Relaxed structures from a DFT study of Ni on Ga's site at the P core of the 90° Shockley partial in GaP (F-43m)

They can include metastable forms and reference structures, such as a clean host or a free molecule. Learned potentials proposed many of the starting structures, and made any amorphous part.

The defect in the dipole's cell (Ga287NiP288, net moment 1 μB), relaxed in r2SCAN:
576
Lattice="18.8726 -18.9398 0.0166 21.1277 18.9398 -0.0294 0 0 15.4207" pbc="T T T"
P 19.639 -16.177 0.017
Ga 21.84 -15.378 0.016
P 15.07 -13.021 0.017
P 21.747 -13.016 0.01
Ga 17.299 -12.228 0.016
P 10.56 -9.866 0.022
P 17.275 -9.859 0.01
Ga 19.504 -9.073 0.007
P 19.543 -6.707 0.005
P 26.156 -6.719 -0.001
Ga 28.373 -5.963 0.018
Ga 8.267 -5.886 0.017
Ga 15.1 -5.906 0.003
Ga 21.772 -5.916 0.001
P 28.432 -3.601 0.008
P 34.817 -3.616 0.01
P 8.179 -3.521 0.015
P 15.224 -3.542 -0.001
P 21.895 -3.549 -0.003
Ga 3.656 -2.758 0.016
Ga 17.495 -2.757 0.001
P 17.826 -0.406 0.001
Ga 1.047 0.399 0.021
P 34.073 2.713 0.011
P 20.335 2.762 -0.007
P 13.807 2.891 -0.007
Ga 36.299 3.55 0.002
Ga 16.006 3.613 -0.003
Ga 22.578 3.563 -0.01
P 22.684 5.923 -0.004
P 29.433 5.859 0.031
P 16.072 5.954 0.005
Ga 18.279 6.729 -0.003
Ga 24.927 6.701 0
Ga 31.683 6.675 0.006
P 11.67 9.056 -0.011
P 18.295 9.081 0.002
P 24.957 9.069 -0.002
Ga 13.878 9.824 0.025
Ga 20.506 9.873 -0.005
Ga 27.195 9.859 0.01
P 20.464 12.232 -0.006
P 27.167 12.231 -0.005
Ga 16.042 12.974 0.002
Ga 22.679 13.021 -0.01
P 22.568 15.381 -0.017
Ga 18.115 16.161 -0.008
P 3.307 -0.402 0.064
Ga 7.588 0.405 0.056
Ga 29.423 3.468 0.086
P 13.85 12.168 0.067
Ga 30.65 -2.889 0.21
Ga 13.397 0.593 0.219
P 31.238 -0.609 0.705
Ga 11.148 0.595 1.31
P 33.245 -0.519 1.722
P 11.769 -3.433 1.796
P 10.553 2.838 1.829
Ga 18.526 -15.379 1.947
P 18.424 -13.018 1.94
P 25.042 -12.98 1.916
Ga 13.909 -12.265 1.949
Ga 20.638 -12.227 1.936
P 13.909 -9.873 1.937
P 20.61 -9.866 1.932
P 27.22 -9.856 1.915
Ga 16.152 -9.076 1.94
Ga 22.824 -9.071 1.931
Ga 29.441 -9.131 1.928
P 29.434 -6.799 1.933
P 16.195 -6.7 1.942
P 22.855 -6.712 1.928
P 9.451 -6.638 1.94
Ga 18.442 -5.917 1.935
Ga 25.072 -5.938 1.924
Ga 11.709 -5.825 1.878
P 25.164 -3.576 1.918
P 18.57 -3.55 1.938
Ga 27.379 -2.822 1.93
Ga 14.117 -2.706 1.906
Ga 20.819 -2.749 1.923
P 27.695 -0.464 1.859
P 21.142 -0.395 1.903
Ga 16.823 0.407 1.947
Ga 23.41 0.406 1.853
Ga 37.731 0.394 1.945
P 4.072 2.764 1.925
P 17.039 2.766 1.925
P 23.697 2.759 1.907
Ga 25.982 3.519 1.914
Ga 6.239 3.615 1.891
Ga 19.258 3.562 1.924
Ga 12.717 3.68 1.902
P 32.795 5.823 1.924
P 19.36 5.922 1.925
P 26.056 5.894 1.921
P 12.764 6.004 1.925
Ga 8.367 6.747 1.875
Ga 14.981 6.726 1.933
Ga 21.582 6.718 1.924
P 14.985 9.067 1.948
P 21.614 9.081 1.924
P 28.336 9.061 1.937
Ga 17.188 9.858 1.93
Ga 23.841 9.872 1.924
P 17.147 12.209 1.932
P 23.812 12.238 1.92
Ga 19.344 13.014 1.924
Ga 26.041 13.039 1.925
P 19.232 15.369 1.918
Ga 21.424 16.171 1.909
P 21.108 18.529 1.912
P 16.315 -16.181 1.951
Ga 9.442 -9.037 1.952
Ga 31.63 -6.037 2.037
P 4.825 -3.534 1.95
Ga 33.738 -2.841 1.952
Ga 7.056 -2.696 1.98
P 14.615 -0.384 1.979
Ga 4.441 0.41 1.979
Ga 32.863 3.406 1.977
Ga 28.315 6.667 1.964
P 6.735 -0.337 2.098
P 30.494 2.648 2.058
P 31.589 -3.703 2.161
Ga 29.858 0.359 2.345
P 11.312 -0.354 3.544
Ni 34.358 0.316 3.612
Ga 26.602 0.383 3.742
Ga 26.116 -9.108 3.847
P 12.814 -6.637 3.837
P 28.331 -3.765 3.845
P 21.891 -3.557 3.849
Ga 24.118 -2.767 3.842
Ga 10.744 -2.656 3.774
P 24.391 -0.409 3.817
P 36.566 -0.404 3.815
Ga 1.073 0.4 3.849
P 34.039 2.589 3.84
P 13.745 2.774 3.817
P 20.346 2.763 3.847
P 7.288 2.889 3.839
Ga 36.239 3.499 3.836
Ga 15.955 3.555 3.849
Ga 22.591 3.559 3.839
Ga 9.482 3.67 3.775
P 22.695 5.925 3.846
P 9.468 6.004 3.797
Ga 24.939 6.711 3.847
Ga 11.674 6.756 3.85
P 24.977 9.087 3.848
P 20.457 12.219 3.849
P 27.219 12.285 3.847
Ga 22.67 13.011 3.846
P 22.555 15.369 3.838
Ga 18.134 16.207 3.842
P 19.648 -16.178 3.869
Ga 21.848 -15.376 3.869
P 15.057 -13.054 3.866
P 21.744 -13.02 3.863
Ga 17.287 -12.247 3.864
Ga 23.945 -12.226 3.856
P 10.559 -9.872 3.874
P 17.273 -9.876 3.862
P 23.908 -9.875 3.856
Ga 19.502 -9.083 3.86
Ga 12.793 -9.034 3.856
P 26.118 -6.77 3.852
P 19.545 -6.717 3.858
Ga 28.338 -6.083 3.859
Ga 15.08 -5.879 3.866
Ga 21.77 -5.919 3.854
Ga 8.337 -5.786 3.873
P 34.846 -3.598 3.873
P 15.177 -3.505 3.874
P 8.355 -3.369 3.875
Ga 3.635 -2.769 3.868
Ga 17.47 -2.741 3.862
P 3.31 -0.408 3.866
P 17.818 -0.391 3.905
Ga 13.528 0.402 3.894
Ga 20.079 0.406 3.858
P 27.075 2.713 3.866
P 16.046 5.914 3.858
P 29.43 5.85 3.914
Ga 18.259 6.703 3.852
Ga 31.685 6.667 3.854
P 11.667 9.088 3.855
P 18.285 9.06 3.853
Ga 13.887 9.818 3.883
Ga 20.496 9.86 3.852
Ga 27.219 9.894 3.857
P 13.872 12.152 3.921
Ga 16.049 12.992 3.862
Ga 29.413 3.455 3.981
Ga 30.449 -2.913 4.089
Ga 7.713 0.586 4.081
P 29.891 -0.608 4.621
Ga 9.967 0.591 5.19
P 27.817 -0.602 5.501
P 33.506 -0.388 5.574
Ga 37.747 0.384 5.698
P 10.524 2.836 5.687
Ga 12.727 3.592 5.748
Ga 8.373 6.743 5.741
P 21.141 18.537 5.75
P 16.302 -16.19 5.786
Ga 18.517 -15.386 5.793
P 18.418 -13.023 5.794
P 25.043 -12.977 5.795
Ga 13.944 -12.227 5.787
Ga 20.634 -12.233 5.791
P 20.605 -9.871 5.789
P 27.225 -9.854 5.775
P 13.925 -9.849 5.78
Ga 16.165 -9.067 5.786
Ga 22.818 -9.077 5.782
Ga 29.44 -9.106 5.8
Ga 9.442 -9.04 5.8
P 29.439 -6.769 5.806
P 16.206 -6.698 5.781
P 22.846 -6.721 5.783
P 9.45 -6.642 5.8
Ga 25.063 -5.959 5.78
Ga 18.45 -5.916 5.783
Ga 11.706 -5.827 5.782
P 4.805 -3.557 5.788
P 18.578 -3.554 5.779
P 25.137 -3.606 5.778
P 11.758 -3.431 5.781
Ga 27.35 -2.908 5.755
Ga 20.825 -2.753 5.777
Ga 33.744 -2.751 5.771
Ga 7.025 -2.714 5.786
Ga 14.081 -2.685 5.824
P 21.146 -0.4 5.782
Ga 4.306 0.409 5.816
Ga 16.686 0.409 5.829
Ga 23.381 0.417 5.761
P 4.068 2.771 5.784
P 17.022 2.761 5.78
P 23.679 2.768 5.775
Ga 25.948 3.548 5.768
Ga 32.945 3.513 5.756
Ga 6.244 3.616 5.791
Ga 19.252 3.552 5.773
P 12.754 5.942 5.764
P 19.356 5.916 5.778
P 26.045 5.914 5.782
P 32.845 5.892 5.775
Ga 14.965 6.706 5.787
Ga 21.581 6.709 5.774
Ga 28.302 6.691 5.815
P 14.98 9.051 5.806
P 21.612 9.072 5.777
P 28.331 9.076 5.792
Ga 17.186 9.842 5.781
Ga 23.839 9.86 5.776
P 17.154 12.192 5.777
P 23.805 12.225 5.772
Ga 19.348 13.012 5.776
Ga 26.032 13.021 5.77
P 19.239 15.368 5.765
Ga 21.432 16.175 5.767
Ga 31.646 -6.017 5.858
P 31.625 -3.675 5.935
P 6.509 -0.39 5.859
P 14.386 -0.329 5.94
P 30.694 2.692 5.914
Ga 31.358 0.398 6.171
P 9.79 -0.38 7.4
Ga 34.54 0.359 7.525
Ga 10.407 -2.682 7.623
P 24.545 -0.406 7.625
Ga 26.857 0.387 7.568
Ga 9.492 3.639 7.63
P 19.643 -16.177 7.723
Ga 21.844 -15.376 7.725
P 15.072 -13.021 7.721
P 21.749 -13.014 7.719
Ga 17.301 -12.227 7.722
Ga 23.944 -12.188 7.712
P 10.56 -9.868 7.73
P 17.276 -9.858 7.719
P 23.923 -9.838 7.71
Ga 12.802 -9.059 7.71
Ga 19.505 -9.072 7.717
Ga 26.138 -9.067 7.702
P 12.841 -6.677 7.69
P 19.544 -6.706 7.715
P 26.162 -6.714 7.709
Ga 28.38 -5.955 7.726
Ga 8.267 -5.886 7.728
Ga 15.099 -5.906 7.712
Ga 21.773 -5.915 7.711
P 28.448 -3.589 7.719
P 34.83 -3.629 7.687
P 8.179 -3.521 7.727
P 15.224 -3.542 7.708
P 21.896 -3.549 7.708
Ga 3.66 -2.759 7.728
Ga 17.495 -2.757 7.71
Ga 24.128 -2.753 7.698
P 17.826 -0.406 7.711
P 36.755 -0.42 7.667
Ga 1.065 0.4 7.73
Ga 20.062 0.408 7.693
P 27.114 2.733 7.669
P 34.079 2.707 7.702
P 7.333 2.782 7.698
P 20.334 2.763 7.704
P 13.806 2.891 7.704
Ga 16.005 3.612 7.707
Ga 22.578 3.564 7.7
Ga 36.304 3.55 7.695
P 22.683 5.924 7.706
P 29.434 5.857 7.738
P 9.463 5.976 7.662
P 16.072 5.954 7.714
Ga 11.675 6.722 7.689
Ga 18.279 6.728 7.707
Ga 24.926 6.702 7.71
Ga 31.683 6.673 7.702
P 11.67 9.057 7.698
P 18.295 9.08 7.711
P 24.957 9.069 7.709
Ga 13.879 9.825 7.733
Ga 20.507 9.87 7.706
Ga 27.194 9.859 7.719
P 20.466 12.229 7.704
P 27.167 12.231 7.706
Ga 16.05 12.965 7.697
Ga 22.681 13.019 7.702
P 22.573 15.379 7.695
Ga 18.126 16.155 7.693
P 3.321 -0.401 7.777
Ga 7.586 0.406 7.772
Ga 29.429 3.463 7.781
P 13.853 12.17 7.773
Ga 30.671 -2.878 7.919
Ga 13.397 0.592 7.928
P 31.282 -0.589 8.427
Ga 11.146 0.594 9.025
P 33.345 -0.594 9.333
P 11.77 -3.434 9.506
P 10.552 2.838 9.54
P 16.324 -16.172 9.649
P 18.427 -13.014 9.648
P 25.041 -12.979 9.626
Ga 13.914 -12.261 9.649
Ga 20.643 -12.224 9.645
P 13.91 -9.871 9.645
P 20.613 -9.863 9.642
P 27.219 -9.856 9.625
Ga 16.154 -9.073 9.648
Ga 22.826 -9.069 9.64
Ga 29.441 -9.133 9.637
P 29.434 -6.8 9.642
P 22.858 -6.71 9.637
P 9.451 -6.639 9.65
Ga 18.442 -5.916 9.645
Ga 25.075 -5.935 9.633
Ga 11.71 -5.826 9.588
P 25.169 -3.574 9.626
P 18.57 -3.549 9.647
Ga 33.757 -2.913 9.635
Ga 27.385 -2.821 9.637
Ga 14.118 -2.707 9.616
Ga 20.819 -2.748 9.632
P 27.709 -0.462 9.564
P 21.142 -0.394 9.613
Ga 23.41 0.407 9.561
Ga 37.757 0.409 9.61
P 4.072 2.765 9.636
P 17.039 2.766 9.636
P 23.698 2.76 9.616
Ga 32.848 3.426 9.629
Ga 25.982 3.52 9.622
Ga 6.238 3.616 9.604
Ga 19.257 3.563 9.634
Ga 12.717 3.679 9.613
P 32.795 5.833 9.628
P 19.359 5.923 9.636
P 26.056 5.895 9.631
P 12.764 6.003 9.635
Ga 8.367 6.747 9.586
Ga 14.981 6.726 9.642
Ga 21.582 6.718 9.635
P 21.613 9.081 9.636
P 28.336 9.061 9.647
Ga 17.188 9.856 9.64
Ga 23.841 9.871 9.636
P 17.147 12.209 9.638
P 23.812 12.237 9.633
Ga 19.347 13.007 9.633
Ga 26.041 13.039 9.636
P 19.235 15.364 9.623
Ga 21.427 16.169 9.619
P 21.119 18.53 9.621
Ga 18.539 -15.373 9.652
Ga 9.442 -9.038 9.661
P 16.195 -6.698 9.651
Ga 31.63 -6.045 9.744
P 4.826 -3.534 9.664
Ga 7.057 -2.696 9.693
P 14.616 -0.384 9.688
Ga 4.444 0.41 9.695
Ga 16.823 0.407 9.656
Ga 28.315 6.667 9.669
P 14.985 9.066 9.657
P 6.736 -0.337 9.814
P 30.494 2.653 9.767
P 31.591 -3.709 9.871
Ga 29.871 0.359 10.057
P 11.318 -0.355 11.254
Ga 26.605 0.383 11.445
Ga 34.299 0.383 11.424
P 12.814 -6.638 11.547
Ga 10.746 -2.656 11.485
P 24.393 -0.408 11.524
P 36.601 -0.412 11.481
P 34.05 2.734 11.546
P 13.745 2.774 11.527
Ga 36.299 3.546 11.54
Ga 22.591 3.559 11.549
Ga 9.479 3.668 11.487
P 9.467 6.003 11.508
Ga 18.123 16.173 11.543
P 19.648 -16.176 11.581
Ga 21.85 -15.375 11.581
P 15.068 -13.028 11.575
P 21.744 -13.019 11.574
Ga 17.3 -12.233 11.574
Ga 23.945 -12.226 11.567
P 10.56 -9.872 11.584
P 17.277 -9.866 11.572
P 23.908 -9.875 11.566
Ga 19.506 -9.078 11.57
Ga 26.116 -9.109 11.557
Ga 12.794 -9.034 11.566
P 26.117 -6.77 11.562
P 19.547 -6.713 11.567
Ga 28.338 -6.087 11.568
Ga 15.081 -5.878 11.576
Ga 21.772 -5.917 11.563
Ga 8.338 -5.785 11.584
P 28.331 -3.768 11.553
P 21.892 -3.555 11.558
P 34.837 -3.612 11.588
P 15.178 -3.505 11.585
P 8.357 -3.368 11.587
Ga 3.633 -2.768 11.58
Ga 24.119 -2.766 11.55
Ga 17.47 -2.741 11.572
P 3.304 -0.408 11.58
P 17.818 -0.39 11.615
Ga 1.068 0.403 11.563
Ga 13.531 0.401 11.604
Ga 20.079 0.407 11.568
P 27.076 2.714 11.575
P 20.346 2.763 11.557
P 7.286 2.889 11.55
Ga 15.955 3.555 11.559
P 16.046 5.914 11.568
P 22.696 5.925 11.556
P 29.428 5.855 11.624
Ga 18.258 6.705 11.563
Ga 24.939 6.711 11.557
Ga 31.682 6.669 11.564
Ga 11.673 6.753 11.56
P 11.666 9.085 11.565
P 18.283 9.063 11.566
P 24.977 9.086 11.559
Ga 13.887 9.812 11.592
Ga 20.495 9.86 11.564
Ga 27.22 9.894 11.568
P 13.869 12.146 11.631
P 20.455 12.22 11.562
P 27.22 12.285 11.558
Ga 16.049 12.973 11.575
Ga 22.669 13.011 11.558
P 22.552 15.371 11.551
Ga 29.408 3.463 11.688
Ga 30.449 -2.92 11.8
Ga 7.717 0.585 11.798
P 29.878 -0.613 12.329
Ga 9.963 0.589 12.892
P 27.806 -0.607 13.21
P 33.424 -0.457 13.409
Ga 37.711 0.399 13.437
P 10.524 2.833 13.396
P 16.299 -16.178 13.504
Ga 18.522 -15.384 13.507
P 18.417 -13.021 13.506
P 25.04 -12.979 13.506
Ga 13.947 -12.223 13.506
Ga 20.635 -12.233 13.503
P 20.604 -9.871 13.5
P 27.22 -9.858 13.486
P 13.926 -9.846 13.492
Ga 16.166 -9.065 13.498
Ga 22.818 -9.078 13.492
Ga 29.436 -9.114 13.511
Ga 9.443 -9.041 13.512
P 29.43 -6.779 13.517
P 16.206 -6.697 13.492
P 22.844 -6.722 13.493
P 9.451 -6.642 13.51
Ga 25.061 -5.962 13.49
Ga 18.45 -5.915 13.494
Ga 11.707 -5.827 13.493
P 4.804 -3.558 13.499
P 18.578 -3.553 13.489
P 25.133 -3.608 13.486
P 11.759 -3.431 13.491
Ga 27.344 -2.915 13.464
Ga 20.826 -2.753 13.487
Ga 33.73 -2.818 13.503
Ga 7.023 -2.712 13.496
Ga 14.082 -2.685 13.534
P 21.146 -0.4 13.491
Ga 4.3 0.407 13.529
Ga 16.687 0.409 13.54
Ga 23.381 0.417 13.469
P 4.066 2.77 13.496
P 17.023 2.761 13.491
P 23.68 2.768 13.484
Ga 25.949 3.547 13.479
Ga 32.925 3.534 13.519
Ga 6.242 3.615 13.501
Ga 12.726 3.591 13.459
Ga 19.252 3.552 13.483
P 12.753 5.941 13.474
P 19.356 5.916 13.488
P 26.045 5.914 13.492
P 32.842 5.904 13.491
Ga 8.37 6.739 13.451
Ga 14.965 6.705 13.498
Ga 21.581 6.709 13.484
Ga 28.301 6.692 13.528
P 14.979 9.051 13.518
P 21.611 9.072 13.488
P 28.331 9.076 13.503
Ga 17.184 9.844 13.495
Ga 23.839 9.86 13.486
P 17.148 12.197 13.499
P 23.804 12.225 13.482
Ga 19.343 13.014 13.488
Ga 26.031 13.021 13.481
P 19.228 15.375 13.479
Ga 21.423 16.177 13.477
P 21.111 18.54 13.455
Ga 31.637 -6.038 13.571
P 6.501 -0.389 13.569
P 30.684 2.7 13.627
P 31.603 -3.701 13.65
P 14.387 -0.329 13.651
Ga 31.274 0.401 13.922
P 9.792 -0.379 15.104
Ga 10.407 -2.68 15.333
P 24.541 -0.408 15.335
Ga 26.851 0.386 15.284
Ga 34.497 0.36 15.338
Ga 9.492 3.638 15.339
Ga 23.941 -12.191 15.423
P 23.92 -9.841 15.422
Ga 12.802 -9.059 15.424
Ga 26.135 -9.072 15.413
P 12.841 -6.677 15.402
Ga 24.127 -2.755 15.409
P 36.722 -0.416 15.4
Ga 20.062 0.407 15.404
P 27.112 2.732 15.38
P 7.334 2.781 15.407
P 9.463 5.975 15.372
Ga 11.674 6.721 15.4
